Calculated properties

PET-MAD-S 1.6 (machine-learned potential) gives Rh6NbV [P4/mmm, No. 123] a formation energy from the elements of -0.49 eV atom⁻¹. OFR2 gives K2TlGaSe6 [Cm] a formation energy from the elements of -0.52 eV atom⁻¹. optB86b-vdW gives Y3SbTe2 [P-3m1] a formation energy from the elements of -1.35 eV atom⁻¹. HSE06 gives Au2Sr2PAs [P-6m2, No. 187] a formation energy from the elements of -0.99 eV atom⁻¹. MS1 predicts that Re4TiSc [F-43m, No. 216] has a formation energy from the elements of -0.26 eV atom⁻¹. MACE-MPA-0 (machine-learned potential) gives AlInCu2S2Se2 [P1, No. 1] a formation energy from the elements of -0.59 eV atom⁻¹. HSE06 predicts that NbTaCa4N6 [C2, No. 5] (remark: doubtful: it includes the strain energy of another functional's geometry) has a formation energy from the elements of -1.26 eV atom⁻¹. GGA-PBEsol gives Cs2AsCl5 [I4mm] a formation energy from the elements of -1.46 eV atom⁻¹. HSE06 predicts that VTaRh6 [P4/mmm] has a formation energy from the elements of -0.64 eV atom⁻¹. GGA-PBEsol predicts that TiMoHfN3 [P-3m1, No. 164] has a formation energy from the elements of -1.35 eV atom⁻¹. r²SCAN gives In2AgLiSe3Te [P1, No. 1] a formation energy from the elements of -0.73 eV atom⁻¹. HSE06 predicts that PtMn2B2 [Cmmm, No. 65] has a formation energy from the elements of -0.38 eV atom⁻¹. GGA-PBEsol predicts that Pt3NbTa [Cmcm, No. 63] has a formation energy from the elements of -0.64 eV atom⁻¹. GGA-PBEsol predicts that WMn3B8 [Fmmm, No. 69] has a formation energy from the elements of -0.26 eV atom⁻¹. LDA predicts that BaWS4 [I41/a] has a formation energy from the elements of -1.11 eV atom⁻¹. r²SCAN predicts that NbHfN2 [P-3m1, No. 164] has a formation energy from the elements of -1.56 eV atom⁻¹. LDA predicts that ZnCdMg2Te4 [Pmm2, No. 25] has a formation energy from the elements of -0.60 eV atom⁻¹. LDA predicts that Cu4SrBaO6 [C2/m, No. 12] has a formation energy from the elements of -1.58 eV atom⁻¹. HSE06 predicts that NbNi5 [Cmmm] has a formation energy from the elements of -0.07 eV atom⁻¹. PET-MAD-S 1.6 (machine-learned potential) gives BiSnPd4 [F-43m, No. 216] a formation energy from the elements of -0.10 eV atom⁻¹. HSE06 gives Hf2Mg3 [R-3m, No. 166] a formation energy from the elements of 0.03 eV atom⁻¹. HSE06 gives PbGe7 [Pmm2, No. 25] a formation energy from the elements of 0.10 eV atom⁻¹. PET-MAD-S 1.6 (machine-learned potential) gives Zn2PdMg3 [P4/mmm, No. 123] a formation energy from the elements of -0.32 eV atom⁻¹. GGA-PBEsol predicts that InCu3Mg3 [R-3m, No. 166] has a formation energy from the elements of -0.01 eV atom⁻¹.